Computed values

| Formula | System | Method | Remark | Result |
|---|---|---|---|---|
| a-InGaZnO4 at a low density of 4.75 g/cm³ | metal with a share of the trapped electrons at interstitial H (charge -1; with two electrons trapped on metals) | r²SCAN | such values missed their lab check, which had only other elements; a learned potential made the glass; some sites may ionize in a larger cell; some sites include a lasting rearrangement of the glass; most sites are probably less stable than at charge +1 | size of the quadrupole coupling C_Q of ¹¹⁵In (mean over 33 sites where that is In) 312 MHz; size of the quadrupole coupling C_Q of ¹¹⁵In (lowest of 33 sites where that is In) 145 MHz; size of the quadrupole coupling C_Q of ¹¹⁵In (highest of 33 sites where that is In) 485 MHz; scatter (1σ) of the size of the quadrupole coupling C_Q of ¹¹⁵In (over 33 sites where that is In) 86 MHz; size of the quadrupole coupling C_Q of ¹¹⁵In (mean over the 18 sites where it's bonded to 3 O) 316 MHz |
| amorphous oxide of In and Ga in the atomic ratio 3:1 | metal with a share of the trapped electrons at an O vacancy (charge 0) | r²SCAN | such values missed their lab check, which had only other elements; a learned potential made the glass; most sites may ionize in a larger cell; some sites aren't minima in HSE06; some sites include a lasting rearrangement of the glass | size of the quadrupole coupling C_Q of ¹¹⁵In (mean over 36 sites where that is In) 213 MHz; size of the quadrupole coupling C_Q of ¹¹⁵In (lowest of 36 sites where that is In) 87 MHz; size of the quadrupole coupling C_Q of ¹¹⁵In (highest of 36 sites where that is In) 392 MHz; scatter (1σ) of the size of the quadrupole coupling C_Q of ¹¹⁵In (over 36 sites where that is In) 70 MHz; size of the quadrupole coupling C_Q of ¹¹⁵In (mean over the 5 sites where it's bonded to 3 O) 300 MHz; size of the quadrupole coupling C_Q of ¹¹⁵In (mean over the 17 sites where it's bonded to 4 O) 202 MHz |
| amorphous oxide of In and Zn in the atomic ratio 2:1 | nearest metal to an H on metal at an O vacancy holding one H (charge +1) | LAK on r²SCAN geometries | such values missed their lab check, which had only other elements; a learned potential made the glass; some sites aren't minima in HSE06; some sites include a lasting rearrangement of the glass | size of the quadrupole coupling C_Q of ¹¹⁵In (mean over 17 sites where that is In) 202 MHz; size of the quadrupole coupling C_Q of ¹¹⁵In (lowest of 17 sites where that is In) 117 MHz; size of the quadrupole coupling C_Q of ¹¹⁵In (highest of 17 sites where that is In) 350 MHz; scatter (1σ) of the size of the quadrupole coupling C_Q of ¹¹⁵In (over 17 sites where that is In) 58 MHz; size of the quadrupole coupling C_Q of ¹¹⁵In (mean over the 12 sites where it's bonded to 4 O and 1 H) 192 MHz; size of the quadrupole coupling C_Q of ¹¹⁵In (mean over the 5 sites where it's bonded to 5 O and 1 H) 223 MHz |
| a-InGaZnO (In:Ga:Zn = 5:1:3) | metal with a share of the trapped electrons at an O vacancy (charge 0) | LAK on r²SCAN geometries | such values missed their lab check, which had only other elements; a learned potential made the glass; some sites may ionize in a larger cell; some sites aren't minima in HSE06 | size of the quadrupole coupling C_Q of ¹¹⁵In (mean over 22 sites where that is In) 209 MHz; size of the quadrupole coupling C_Q of ¹¹⁵In (lowest of 22 sites where that is In) 92 MHz; size of the quadrupole coupling C_Q of ¹¹⁵In (highest of 22 sites where that is In) 387 MHz; scatter (1σ) of the size of the quadrupole coupling C_Q of ¹¹⁵In (over 22 sites where that is In) 73 MHz; size of the quadrupole coupling C_Q of ¹¹⁵In (mean over the 9 sites where it's bonded to 4 O) 217 MHz |
| In2O3 (amorphous) | metal with a share of the trapped electrons at interstitial H (charge -1; with two electrons trapped on metals) | r²SCAN | such values missed their lab check, which had only other elements; a learned potential made the glass; most sites may ionize in a larger cell; some sites aren't minima in HSE06; most sites include a lasting rearrangement of the glass; most sites are probably less stable than at charge +1 | size of the quadrupole coupling C_Q of ¹¹⁵In (mean over 63 sites where that is In) 227 MHz; size of the quadrupole coupling C_Q of ¹¹⁵In (lowest of 63 sites where that is In) 63 MHz; size of the quadrupole coupling C_Q of ¹¹⁵In (highest of 63 sites where that is In) 440 MHz; scatter (1σ) of the size of the quadrupole coupling C_Q of ¹¹⁵In (over 63 sites where that is In) 80 MHz; size of the quadrupole coupling C_Q of ¹¹⁵In (mean over the 10 sites where it's bonded to 3 O) 307 MHz; size of the quadrupole coupling C_Q of ¹¹⁵In (mean over the 41 sites where it's bonded to 4 O) 220 MHz |
| a-InGaZnO (In:Ga:Zn = 2:3:1) | metal with a share of the trapped electrons at an O vacancy holding one H (charge -1; with two electrons trapped on metals) | r²SCAN | such values missed their lab check, which had only other elements; a learned potential made the glass; some sites may ionize in a larger cell; some sites aren't minima in HSE06; some sites include a lasting rearrangement of the glass; most sites are probably less stable than at charge +1 | size of the quadrupole coupling C_Q of ¹¹⁵In (mean over 26 sites where that is In) 248 MHz; size of the quadrupole coupling C_Q of ¹¹⁵In (lowest of 26 sites where that is In) 95 MHz; size of the quadrupole coupling C_Q of ¹¹⁵In (highest of 26 sites where that is In) 392 MHz; scatter (1σ) of the size of the quadrupole coupling C_Q of ¹¹⁵In (over 26 sites where that is In) 76 MHz; size of the quadrupole coupling C_Q of ¹¹⁵In (mean over the 6 sites where it's bonded to 3 O) 292 MHz; size of the quadrupole coupling C_Q of ¹¹⁵In (mean over the 14 sites where it's bonded to 4 O) 239 MHz |
| amorphous In-Ga-Zn oxide (In:Ga:Zn = 1:2:1) | metal atom (of those within 4 Å) whose 1s level changes most at interstitial H (charge +1) | HSE06 on r²SCAN geometries | such values missed their lab check, which had only other elements; a learned potential made the glass; some sites include a lasting rearrangement of the glass | size of the quadrupole coupling C_Q of ¹¹⁵In (mean over 10 sites where that is In) 253 MHz; size of the quadrupole coupling C_Q of ¹¹⁵In (lowest of 10 sites where that is In) 154 MHz; size of the quadrupole coupling C_Q of ¹¹⁵In (highest of 10 sites where that is In) 424 MHz; scatter (1σ) of the size of the quadrupole coupling C_Q of ¹¹⁵In (over 10 sites where that is In) 79 MHz; size of the quadrupole coupling C_Q of ¹¹⁵In (mean over the 4 sites where it's bonded to 5 O) 268 MHz; size of the quadrupole coupling C_Q of ¹¹⁵In (mean over the 5 sites where it's bonded to 6 O) 252 MHz |
| amorphous In-Ga-Zn oxide (In:Ga:Zn = 5:1:6) | metal with a share of the trapped electrons at interstitial H (charge -1; with two electrons trapped on metals) | LAK on r²SCAN geometries | such values missed their lab check, which had only other elements; a learned potential made the glass; most sites may ionize in a larger cell; some sites aren't minima in HSE06; most sites include a lasting rearrangement of the glass; most sites are probably less stable than at charge +1 | size of the quadrupole coupling C_Q of ¹¹⁵In (mean over 34 sites where that is In) 301 MHz; size of the quadrupole coupling C_Q of ¹¹⁵In (lowest of 34 sites where that is In) 85 MHz; size of the quadrupole coupling C_Q of ¹¹⁵In (highest of 34 sites where that is In) 539 MHz; scatter (1σ) of the size of the quadrupole coupling C_Q of ¹¹⁵In (over 34 sites where that is In) 88 MHz; size of the quadrupole coupling C_Q of ¹¹⁵In (mean over the 13 sites where it's bonded to 3 O) 311 MHz; size of the quadrupole coupling C_Q of ¹¹⁵In (mean over the 15 sites where it's bonded to 4 O) 299 MHz |
| amorphous oxide of In and Zn in the atomic ratio 1:1 | metal atom (of those within 4 Å) whose 1s level changes most at an O vacancy (charge +2) | LAK on r²SCAN geometries | such values missed their lab check, which had only other elements; a learned potential made the glass; some sites aren't minima in HSE06; some sites include a lasting rearrangement of the glass | size of the quadrupole coupling C_Q of ¹¹⁵In (mean over 15 sites where that is In) 268 MHz; size of the quadrupole coupling C_Q of ¹¹⁵In (lowest of 15 sites where that is In) 170 MHz; size of the quadrupole coupling C_Q of ¹¹⁵In (highest of 15 sites where that is In) 393 MHz; scatter (1σ) of the size of the quadrupole coupling C_Q of ¹¹⁵In (over 15 sites where that is In) 71 MHz; size of the quadrupole coupling C_Q of ¹¹⁵In (mean over the 5 sites where it's bonded to 4 O) 292 MHz; size of the quadrupole coupling C_Q of ¹¹⁵In (mean over the 8 sites where it's bonded to 5 O) 251 MHz |
| a-InGaZnO (In:Ga:Zn = 10:1:1) | metal with a share of the trapped electrons at interstitial H (charge -1; with two electrons trapped on metals) | HSE06 on r²SCAN geometries | such values missed their lab check, which had only other elements; a learned potential made the glass; most sites may ionize in a larger cell; some sites aren't minima in HSE06; most sites include a lasting rearrangement of the glass; most sites are probably less stable than at charge +1 | size of the quadrupole coupling C_Q of ¹¹⁵In (mean over 43 sites where that is In) 253 MHz; size of the quadrupole coupling C_Q of ¹¹⁵In (lowest of 43 sites where that is In) 98 MHz; size of the quadrupole coupling C_Q of ¹¹⁵In (highest of 43 sites where that is In) 546 MHz; scatter (1σ) of the size of the quadrupole coupling C_Q of ¹¹⁵In (over 43 sites where that is In) 98 MHz; size of the quadrupole coupling C_Q of ¹¹⁵In (mean over the 9 sites where it's bonded to 3 O) 283 MHz; size of the quadrupole coupling C_Q of ¹¹⁵In (mean over the 27 sites where it's bonded to 4 O) 255 MHz |